Computed values

HSE06-D3(BJ)//r2SCAN+rVV10 predicts that tris(methylcyclopentadienyl)yttrium adsorbed on a full inhibitor layer of (dimethylamino)trimethylsilane (bound by SiMe3(NMe2) + H* → SiC3H9* + C2H7N; 2.5 per nm²) on a-HfO2 with an OH site density of 6.7 sites/nm² (1.19 nm² cell) (remark: not checked against measurements; one patch of a glass that a learned potential made) has a molecular adsorption energy (negative if bound) of -1.01 eV.
HSE06-D3(BJ)//r2SCAN+rVV10 predicts that methoxo(methyl)bis(methylcyclopentadienyl)hafnium adsorbed on H-passivated Si(110) with a single H bonded to every outermost Si atom (1.25 nm² cell) (remark: not checked against measurements) has a molecular adsorption energy (negative if bound) of -0.72 eV.
rev-vdW-DF2//r2SCAN+rVV10 predicts that tricarbonyl(trimethylenemethane)ruthenium adsorbed on a full inhibitor layer of butylphosphonic acid (bound by BuPO3H2 + OH* → PC4H10O3* + H2O; 4.7 per nm²) on a-Ta2O5 with an OH site density of 4.7 sites/nm² (1.27 nm² cell) (remark: not checked against measurements; one patch of a glass that a learned potential made; the slab has a lower form) has a molecular adsorption energy (negative if bound) of -0.44 eV.
rev-vdW-DF2//r2SCAN+rVV10 predicts that H2O adsorbed on a full inhibitor layer of trimethoxy(propyl)silane (bound by Si(nPr)(OMe)3 → SiC5H13O2* + CH3O*; 1.7 per nm²) on TiN(100) (clean surface) (1.78 nm² cell) (remark: r2SCAN+rVV10 missed its lab check on layers' densities and losses) has a molecular adsorption energy (negative if bound) of -0.55 eV.
r2SCAN+rVV10 predicts that MoO2Cl2 adsorbed on a full inhibitor layer of butanoic acid (bound by nPrCOOH + OH* → C4H7O2* + H2O; 4.5 per nm²), less one molecule per cell, on a-Al2O3 with an OH site density of 7.2 sites/nm² (1.11 nm² cell) (remark: not checked against measurements; one patch of a glass that a learned potential made; the reference layer relaxed to a lower form; the slab has a lower form) has a molecular adsorption energy (negative if bound) of -1.17 eV.
optB88-vdW//r2SCAN+rVV10 predicts that (cyclopentadienyl)tris(dimethylamido)hafnium adsorbed on bare TiC(100) (1.21 nm² cell) (remark: not checked against measurements) has a molecular adsorption energy (negative if bound) of -1.61 eV.
optB88-vdW//r2SCAN+rVV10 predicts that tris(methylcyclopentadienyl)yttrium adsorbed on clean (110) facet of W (1.13 nm² cell) (remark: not checked against measurements; crowded by its periodic images; the adsorbed molecule has a nearly broken bond) has a molecular adsorption energy (negative if bound) of -3.17 eV.
optB88-vdW//r2SCAN+rVV10 gives tetrakis(dimethylamido)hafnium adsorbed on a full inhibitor layer of aniline (bound by aniline → C6H6N* + ½ H2; 3.7 per nm²), less one molecule per cell, on bare Cu(110) (1.08 nm² cell) (remark: not checked against measurements) a molecular adsorption energy (negative if bound) of -1.57 eV.
HSE06-D3(BJ)//r2SCAN+rVV10 gives MoCl5 adsorbed on a full inhibitor layer of (dimethylamino)trimethylsilane (bound by SiMe3(NMe2) + H* → SiC3H9* + C2H7N; 2.7 per nm²) on amorphous MoO3 with 4.1 OH/nm² (model of the native oxide on Mo) (1.46 nm² cell) (remark: not checked against measurements; a surface atom is drawn up, over an unknown barrier; one patch of a glass that a learned potential made) a molecular adsorption energy (negative if bound) of -0.35 eV.
r2SCAN+rVV10 predicts that tetrakis(dimethylamido)molybdenum adsorbed on a full inhibitor layer of bis(dimethylamino)dimethylsilane (bound by SiMe2(NMe2)2 + H* → SiC4H12N* + C2H7N; 2.1 per nm²), less one molecule per cell, on a-SiO2 with an OH site density of 4.1 sites/nm² (1.45 nm² cell) (remark: not checked against measurements; one patch of a glass that a learned potential made; the reference layer relaxed to a lower form; the slab has a lower form) has a molecular adsorption energy (negative if bound) of -0.69 eV.
r2SCAN+rVV10 predicts that tetrakis(dimethylamido)hafnium adsorbed on a full inhibitor layer of bis(dimethylamino)dimethylsilane (bound by SiMe2(NMe2)2 + H* → SiC4H12N* + C2H7N; 1.9 per nm²), less one molecule per cell, on amorphous RuO2 film on Ru(0001) bearing 3.8 OH/nm² (model of the native oxide on Ru) (1.57 nm² cell) (remark: not checked against measurements; one patch of a glass that a learned potential made) has a molecular adsorption energy (negative if bound) of -2.01 eV.
r2SCAN+rVV10 gives tris(acetylacetonato)rhodium adsorbed on a full inhibitor layer of (dimethylamino)trimethylsilane (bound by SiMe3(NMe2) → SiC5H14N* + ½ H2; 1.9 per nm²) on clean (0001) facet of Ru (1.57 nm² cell) (remark: not checked against measurements) a molecular adsorption energy (negative if bound) of -0.86 eV.